First-principles data

V$_2$OF$_5$ in No. 1 was studied in r2SCAN+U, where its CBM effective mass equals 48.00 m0.
IrSiSe in P21/c was studied in DFT-r2SCAN, where its CBM effective mass equals 0.50 m0.
Within DFT-r2SCAN, BiIrSe in No. 198 is found to have a CBM effective mass of 0.36 m0.
Within r2SCAN+U, TlVW$_2$O$_8$ in No. 164 is found to have a CBM effective mass of 26.00 m0.
Within r2SCAN+rVV10, C$_{12}$H$_{11}$N$_5$O$_2$S in No. 7 is found to have a CBM effective mass of 7.50 m0.
Within DFT-r2SCAN, ScMo$_2$O$_7$F in No. 13 is found to have a CBM effective mass of 1.50 m0.
C$_{14}$H$_{12}$O$_8$SZn in No. 13 was studied in r2SCAN+rVV10, where its CBM effective mass equals 12.00 m0.
Within DFT-r2SCAN, La$_2$Pd$_2$O$_7$ in No. 227 is found to have a CBM effective mass of 1.10 m0.
BiCl$_3$ in No. 62 was studied in r2SCAN+rVV10, where its CBM effective mass equals 0.68 m0.
Within r2SCAN+U+rVV10, FrFe2Cl6 in C2 is found to have a CBM effective mass of 14.00 m0.
Within DFT-r2SCAN, Cs4Pa3UO12 in Im-3m is found to have a CBM effective mass of 12.00 m0.
MnScO$_3$ in No. 185 was studied in r2SCAN+U, where its CBM effective mass equals 1.20 m0.